Computed values

monoclinic HfO2, sulfur–hydrogen defect pair (S_O–H_i), O site surrounded by 3 Hf atoms averaging 2.08 Å away, m_tot(q = 0) = 1 μB, m_tot(q = -1) = 0 μB | HISS (remark: one charge is never the lowest (negative U); the host also self-traps holes; such barriers missed their lab check, and real ones can be far lower) | Marcus barrier height for hole trapping at the defect with charge -1 0.28 eV
beta-Ga2O3 (C2/m), Li on Ga's site next to a vacancy of O, on the O site with 3 Ga neighbours at a mean 1.91 Å and the Ga site with 6 O neighbours at a mean 2.00 Å, net spin 1 μB at charge -1 and 0 μB at charge -2, in a metastable form at charge -2 | r²SCAN (remark: one charge is never the lowest (negative U); the host also self-traps holes; such barriers missed their lab check, and real ones can be far lower) | Marcus barrier height for hole trapping at the defect with charge -2 0.26 eV
4H-SiC, sulfur–carbon defect pair (S_C–C_i), hexagonal C site, spin moment 1 μB in charge state +1 and 0 μB in charge state 0, metastable in charge state 0 | HISS (remark: such barriers missed their lab check, and real ones can be far lower) | Marcus barrier height for hole trapping at the defect with charge 0 0.75 eV
wurtzite AlN, zinc–vacancy defect pair (ZnAl–VAl), spin state with total moment 2 μB for defect charge -2 and 1 μB for defect charge -3, metastable form of the defect at charge -3 | HSE (remark: the pair isn't bound at some charges; such barriers missed their lab check, and real ones can be far lower) | Marcus barrier for electron capture in charge state -2 1.23 eV | Marcus barrier height for hole trapping at the defect with charge -3 1.66 eV
hexagonal BN, nitrogen vacancy (VN), M_tot = 0 μ_B at q = +1, M_tot = 1 μ_B at q = 0 | HISS (remark: other motions may carry the capture; such barriers missed their lab check, and real ones can be far lower) | Marcus barrier for electron capture in charge state +1 0.59 eV
diamond cubic Si (Fd-3m), gold–oxygen defect pair (Au_Si–O_i), M_tot = 0 μ_B at q = +1, M_tot = 1 μ_B at q = 0 | DD-r2SCAN (remark: such barriers missed their lab check, and real ones can be far lower) | Marcus barrier for electron capture in charge state +1 1.82 eV | classical barrier to hole trapping by the defect in charge state 0, from configuration-coordinate curves 0.12 eV | Marcus barrier height for hole trapping at the defect with charge 0 0.08 eV
rutile TiO2, molybdenum incorporated on the titanium sublattice (MoTi), M_tot = 0 μ_B at q = +2, M_tot = 1 μ_B at q = +1 | HSE (remark: depends on the cell's size; such barriers missed their lab check, and real ones can be far lower) | Marcus barrier for electron capture in charge state +2 0.00 eV
diamond (C), nitrogen on a lattice site (NC), M_tot = 0 μ_B at q = +1, M_tot = 1 μ_B at q = 0 | HISS (remark: other motions may carry the capture; the carrier changes its orbital on the way; such barriers missed their lab check, and real ones can be far lower) | Marcus barrier height for hole trapping at the defect with charge 0 0.70 eV
bixbyite In2O3 (Ia-3), mercury incorporated on the indium sublattice (HgIn), In site surrounded by 6 O atoms averaging 2.19 Å away, m_tot(q = 0) = 1 μB, m_tot(q = -1) = 0 μB | HISS (remark: the host also self-traps holes; such barriers missed their lab check, and real ones can be far lower) | Marcus barrier height for hole trapping at the defect with charge -1 0.20 eV
β-Si3N4, carbon–hafnium defect pair (CSi–HfSi), spin state with total moment 1 μB for defect charge +1 and 0 μB for defect charge 0, metastable form of the defect at charge 0 | HSE (remark: such barriers missed their lab check, and real ones can be far lower) | Marcus barrier height for hole trapping at the defect with charge 0 0.00 eV
rutile SnO2 (P42/mnm), In on Sn's site, net spin 1 μB at charge 0 and 0 μB at charge -1 | DD-r2SCAN (remark: from an extrapolated curve; such barriers missed their lab check, and real ones can be far lower) | Marcus barrier for electron capture in charge state 0 0.44 eV | classical barrier to hole trapping by the defect in charge state -1, from configuration-coordinate curves 0.00 eV | Marcus barrier height for hole trapping at the defect with charge -1 0.00 eV
monoclinic ZrO2 (P21/c), palladium incorporated on the zirconium sublattice (PdZr), M_tot = 0 μ_B at q = 0, M_tot = 1 μ_B at q = -1 | HISS (remark: such barriers missed their lab check, and real ones can be far lower) | Marcus barrier for electron capture in charge state 0 0.87 eV
alpha-quartz SiO2 (P3221), boron in an interstitial position (B_i), M_tot = 0 μ_B at q = +3, M_tot = 1 μ_B at q = +2 | HSE (remark: one charge is never the lowest (negative U); an unsure charge correction; the carrier changes its orbital on the way; one vibration describes it poorly; from an extrapolated curve; such barriers missed their lab check, and real ones can be far lower) | Marcus barrier for electron capture in charge state +3 0.06 eV | Marcus barrier height for hole trapping at the defect with charge +2 0.00 eV
zinc-blende GaP (F-43m), gallium-on-phosphorus antisite defect (GaP), M_tot = 3 μ_B at q = +1, M_tot = 2 μ_B at q = 0 | r²SCAN (remark: the spin is unsure; a lower electronic state was found; such barriers missed their lab check, and real ones can be far lower) | Marcus barrier for electron capture in charge state +1 1.97 eV | classical barrier to hole trapping by the defect in charge state 0, from configuration-coordinate curves 0.00 eV | Marcus barrier height for hole trapping at the defect with charge 0 0.00 eV
ZB GaAs, tellurium–vacancy defect pair (TeAs–VAs), M_tot = 1 μ_B at q = +1, M_tot = 0 μ_B at q = 0 | r²SCAN (remark: one charge is never the lowest (negative U); other motions may carry the capture; one vibration describes it poorly; from an extrapolated curve; such barriers missed their lab check, and real ones can be far lower) | Marcus barrier for electron capture in charge state +1 0.09 eV
alpha-Al2O3 (R-3c), silicon incorporated on the aluminum sublattice (SiAl), M_tot = 0 μ_B at q = -1, M_tot = 1 μ_B at q = -2 | DD-r2SCAN (remark: it has rearranged away from the named sites; from an extrapolated curve; such barriers missed their lab check, and real ones can be far lower) | Marcus barrier for electron capture in charge state -1 0.17 eV